crystal  space group  method  lowest optical phonon frequency at Γ (imaginary shown as negative) [cm⁻¹]  average ε_∞  long-wavelength refractive index n_∞ averaged over polarisation directions  refractive index difference n_e − n_o
Na3AuI2  I4/mmm  LDA  13.53  4.487  2.118  -0.024